{"formula": "a Ga dangling bond (backed by three As) with added F near the interface of Al2O3 on In0.5Ga0.5As(110)", "case": "1.1 Å into the In0.5Ga0.5As from interface 1, the upper (110) face of In0.5Ga0.5As against Al2O3", "xc": "r2SCAN", "remark": "one site in one model; shallow levels aren't counted; a lower structure may be missing; the passivant also bonds to other atoms", "lowest-energy charge state over the entire In0.5Ga0.5As bandgap [e]": 0.00}
{"formula": "hydroxylated alpha-phase Al2O3 (0001) with 15.3 × 10¹⁴ bridging OH groups per cm²", "case": "surface O atom (bonded to H and Al, and to Si of the adsorbate; donating 2 H bonds to O; 0.3 Å above the adsorbate-free surface's top heavy atom) beside intact adsorbed SiH2Cl2, at a coverage of 0.73/nm²", "xc": "HSE06 ΔSCF on r2SCAN+rVV10 geometries", "remark": "its lab check passed, but had no case like this; a bond of the surface opens", "EB(O 1s) (adsorbate-free surface E_vac = 0, calibrated to one experimental line) [eV]": 536.99, "binding energy offset of the oxygen 1s photoemission peak from the substrate's own peak [eV]": 2.83}
{"formula": "F-covered InP(110) at a coverage of 4.1 F atoms/nm², starting from the clean surface", "case": "1.47 nm² surface cell", "xc": "r2SCAN+rVV10", "remark": "a rebuilt layer, which a real surface needn't reach", "average Bader charge before modification on lifted surface P bonded to 4 added F [e]": -0.82, "Bader charge after modification (mean), lifted surface P bonded to 4 added F [e]": 2.58, "mean d(P–In) of intact back bonds before modification (lifted surface P bearing 4 added F) [Å]": 2.509, "average post-modification P–In bond distance over the unbroken backbonds of lifted surface P coordinated to 4 added F [Å]": 2.683}
{"formula": "H2 surface species on a CoSi2(111) slab with silicon termination", "xc": "RPBE//rev-vdW-DF2", "remark": "the same calculation in rev-vdW-DF2 missed its lab check", "ΔE_ads (negative for stable adsorption) [eV]": 0.01}
{"formula": "zinc blende SiGe", "sg": "F-43m", "case": "silicon–germanium divacancy (V(Si)–V(Ge)), an ordered alloy, charge -1, spin 1/2, about C1 symmetry, nucleus: Si with 3 Ge at 2.41 to 2.50 Å, 4.42 Å from the atom with the most spin", "xc": "r2SCAN on HSE06 geometries", "remark": "the ground state is unsure; sensitive to the k-mesh", "Voronoi spin population of the atom [electrons]": 0.052}
{"formula": "AlN", "case": "N on the Al site, total spin moment of 0 μB in the 0 charge state and 1 μB in the -1 charge state, with a metastable structure in the 0 charge state", "xc": "HISS", "remark": "a lower electronic state was found; such barriers missed their lab check, and real ones can be far lower", "classical activation energy for electron capture at charge 0, from the CC diagram [eV]": 1.63, "Marcus barrier for electron capture in charge state 0 [eV]": 1.20, "hole capture barrier Eb (classical, CCD, initial charge state q = -1) [eV]": 0.66, "Marcus barrier for hole capture in charge state -1 [eV]": 0.38}
{"formula": "gas-phase dissociative electron attachment e⁻ + Rh(allyl)(CO)2 → Rh(allyl)(CO)⁻ + CO", "xc": "B2GP-PLYP-D3(BJ)//ωB97X-D3(BJ)", "remark": "not checked against measurements", "0 K thermochemical limit for the reaction [eV]": 1.09}
{"formula": "HF-mediated Si–N bond breaking with H3O⁺ participation in the Si(NHSiH3)3-NH2 cluster model of SiN_x in aqueous media", "case": "3 extra explicit H2O, [preassociated etchant] = 1 M, associative mechanism", "xc": "r2SCAN-D4/SMD//B3LYP-D4", "remark": "this method missed its lab check", "free energy of the pre-reaction complex with respect to the isolated reactants at 25 °C [kJ/mol]": -28.4, "relative Gibbs free energy of TS1 (Si-F bond forming and 2 H transfers, 25 °C, separated reactants set to zero) [kJ/mol]": -5.3, "free energy of intermediate 1 (adduct) at 25 °C with respect to the separated reactants [kJ/mol]": -57.4, "relative free energy of the second transition structure (H transfer) at 25 °C, with the sum of the isolated reactants set to zero [kJ/mol]": -56.9, "ΔG(IM2) relative to isolated reactants (adduct, T = 25 °C) [kJ/mol]": -71.9, "relative Gibbs energy of TS3 (Si-N scission, 25 °C, separated reactants = 0) [kJ/mol]": -27.9}
{"formula": "SiO2/GaN stack with interfaces on the polar GaN faces", "case": "Ga atom (bonded to 1 H at 1.54 Å and 3 O at 1.81 to 1.87 Å; bonded to the added H; 2.8 Å into the amorphous SiO2 from the interface at the N face (000-1) of GaN) at interstitial H (charge -1; 4.0 Å into the amorphous SiO2 from the interface at the N face (000-1) of GaN) in a stack", "xc": "HSE06", "remark": "one small model of the interface; atoms move off their sites", "q_Ga (IAO, ground state) [e]": 0.91}
{"formula": "gas-phase ligand-exchange reaction Rh(CH2CHCH2)3 + SiH(CH3)3 → RhH(CH2CHCH2)2 + Si(CH2CHCH2)(CH3)3", "xc": "ωB97X-D3(BJ)", "entropy change of the reaction at 298 K and 1 bar [J/(mol K)]": 38.7, "ZPE correction to ΔH_rxn [kJ/mol]": -6.0}
{"formula": "Al2Sc", "sg": "Fd-3m", "case": "Al vacancy", "xc": "r2SCAN", "remark": "this method missed its lab check on diffusion in compounds", "E_f,eff (300 °C, stoichiometric composition) [eV]": 1.61}
{"formula": "Si", "case": "substitutional Br", "xc": "r2SCAN with HSE06 band edges", "remark": "a charge may not be stable", "maximum stable charge state [e]": 2}
{"formula": "H interstitial in 4:2:3 (In:Ga:Zn) amorphous In-Ga-Zn oxide", "case": "168-atom supercell, sample 5", "xc": "r2SCAN + transition-state theory", "remark": "a learned potential made the glass; the activation energy is too high, to judge by measurements", "log₁₀ Dq (cm² s⁻¹), q = +1, at 100 °C": -20.1, "log₁₀ Dq (cm² s⁻¹), q = +1, at 200 °C": -15.8, "log₁₀ Dq (cm² s⁻¹), q = +1, at 300 °C": -13.1, "log₁₀ Dq (cm² s⁻¹), q = +1, at 400 °C": -11.1}
{"formula": "bare copper(111)", "case": "full inhibitor layer of acetone (bound by acetone → C3H5O* + ½ H2), surface cell area 1.48 nm², 4.7 molecules nm⁻²", "xc": "r2SCAN+rVV10", "remark": "the full layer is unfavourable at 200 °C and 100 Pa", "largest gap diameter with the least tightly bound molecule missing [Å]": 2.9, "fractional surface coverage by the molecules' van der Waals spheres": 0.97, "maximum pinhole diameter [Å]": 0.9, "mean top-atom height of the adsorbed molecules above the surface [Å]": 4.5}
{"formula": "aqueous oxidation of the Si-Si bond of SiH2-SiH2 in the ring SiH2(SiH2)3 (a cluster model of amorphous silicon) by HO2⁻", "case": "extra explicit H2O: 3, etchant: 1 mol/L, reaction type: multistep oxidation", "xc": "DLPNO-CCSD(T)/CBS//B3LYP-D4 plus ωB97M-V/SMD solvation", "remark": "this method missed its lab check; the change with temperature is unreliable", "log10 of the Eyring rate constant per bond (s⁻¹) at 80 °C and 1 M etchant": 7.2}
{"formula": "clean (111) surface of copper in comparison with amorphous HfO2 bearing 6.7 OH per square nanometer", "case": "initial uptake of MoO2Cl2 after the inhibitor 3-hexyne (100 Pa; a layer with a one-molecule gap in each cell wherever it stays), precursor gas at 10 Pa", "xc": "transition-state theory on r2SCAN+rVV10 (no better than guessing on published processes)", "remark": "this method missed its lab check on sticking probabilities; first steps on ideal surfaces, not a film's selectivity; one patch of a glass that a learned potential made; the limits are for a further step that takes 1 s or no time; this approach missed its lab check on selectivity; uptake on Cu(111) is rough", "lower limit of log_10[R_uptake(Cu(111))/R_uptake(HfO2)] at 400 °C": -1.4, "lower limit of log_10[R_uptake(Cu(111))/R_uptake(HfO2)] at 550 °C": -4.1, "orders of magnitude by which uptake on Cu(111) is faster than on HfO2 at 400 °C, upper limit": 0.0, "orders of magnitude by which uptake on Cu(111) is faster than on HfO2 at 550 °C, upper limit": 0.0}
{"formula": "melt-quenched amorphous InGaZnO4 (quench rate 270 K/ps)", "case": "O atom (neighbours Zn at 2.00 Å (which has 5 O), Zn at 2.03 Å (4 O), In at 2.07 Å (4 O), In at 2.30 Å (4 O); 3.05 Å from the defect) at an O vacancy holding one H (charge 0; as H on metal; the missing O was bonded to 2 In and 1 Ga; nearest metals Ga at 1.7 Å, In at 2.3 Å, In at 3.3 Å, Ga at 3.5 Å and Zn at 3.7 Å)", "xc": "LAK on r2SCAN geometries", "remark": "not checked against measurements; a learned potential made the glass; this form is never the stable one in HSE06", "¹⁷O isotropic hyperfine coupling constant [MHz]": -58.8, "principal ¹⁷O HFCC (smallest in magnitude) [MHz]": -46.3, "¹⁷O hyperfine principal value (intermediate in magnitude) [MHz]": -46.9, "¹⁷O HFC tensor principal value of greatest magnitude [MHz]": -83.1}
{"formula": "the gas-phase dissociative ionization e⁻ + EtCpH → C5H5 (SMILES [C]1=CC=CC1) + C2H5⁺ + 2 e⁻", "case": "parent molecule: 1-ethylcyclopentadiene", "xc": "B2GP-PLYP-D3(BJ)//ωB97X-D3(BJ)", "remark": "this method's mean absolute error is over its lab check's limit", "0 K thermochemical limit for the reaction [eV]": 12.61}
{"formula": "In2O3 in the amorphous phase", "case": "In atom (bonded to 5 O; to 6 O without the defect; 2.71 Å from the defect) at interstitial H (charge -1; as a hydroxyl; nearest metals In at 2.6 Å, In at 2.7 Å, In at 2.8 Å, In at 2.8 Å and In at 3.1 Å)", "xc": "HSE06 on r2SCAN geometries", "remark": "such values missed their lab check, which had only other elements; a learned potential made the glass; it may ionize in a larger cell; metals trap two of the electrons, and in HSE06 such forms are almost never as stable as charge +1; includes a lasting rearrangement of the glass", "nuclear quadrupole interaction constant C_Q(¹¹⁵In) [MHz]": 375}
{"formula": "a-Ga-Zn-O (cation ratio Ga:Zn = 1:2)", "case": "Zn atom (bonded to 4 O at 1.92 to 2.02 Å) (the higher in coupling of 2 such), melt-quench model no. 1, without defects", "xc": "LAK on r2SCAN geometries", "remark": "such values missed their lab check; a learned potential made the glass", "nuclear quadrupole coupling constant C_Q of ⁶⁷Zn [MHz]": 18.7}
{"formula": "clean (0001) surface of cobalt", "case": "Ru atom (in C10H9Ru; bonded to 10 C) of reacted RuCp2 (split into C10H9Ru (on Co) and H (on Co)), at a coverage of 1.19/nm²", "xc": "RPBE ΔSCF on r2SCAN+rVV10 geometries", "remark": "its lab check passed, but had no case like this; its calibration, in a metal, may not carry over; other products may be lower; less sure for a transition metal in a compound", "Ru 3d5/2 core-level binding energy relative to EF (calibrated against one experimental peak) [eV]": 280.43}
{"formula": "gaseous Si(CF3)3", "case": "name: tris(trifluoromethyl)silicon", "xc": "PBE0-D3(BJ)//ωB97X-D3(BJ)", "remark": "this method's mean absolute error is over its lab check's limit", "adiabatic electron affinity (EA_a) [eV]": 3.38}
{"formula": "reaction Zn(C2H5)2(g) + 1/2 [RhCl(CO)2]2(g) → Rh(s) + Zn(C2H5)Cl(g) + 1/2 C2H4(g) + 1/2 C2H6(g) + 2 CO(g)", "xc": "optB88-vdW//rev-vdW-DF2", "remark": "this method missed its lab check, putting depositions too far uphill", "electronic energy of reaction [eV]": 0.63, "ΔrG at 200 °C, pi = 1 bar for every gas [eV]": -1.18, "ΔrG at 300 °C, pi = 1 bar for every gas [eV]": -1.52, "ΔrG at 400 °C, pi = 1 bar for every gas [eV]": -1.86}
{"formula": "monoclinic HfO2", "sg": "P2_1/c", "case": "H-H pair (H(i)–H(i)), total spin moment of 1 μB in the -1 charge state and 0 μB in the -2 charge state, with a metastable structure in the -2 charge state", "xc": "DD-r2SCAN", "remark": "one charge is never the lowest (negative U); the pair isn't bound at some charges; one vibration describes it poorly; the host also self-traps holes; such barriers missed their lab check, and real ones can be far lower", "hole capture barrier Eb (classical, CCD, initial charge state q = -2) [eV]": 1.33, "Marcus barrier for hole capture in charge state -2 [eV]": 0.34}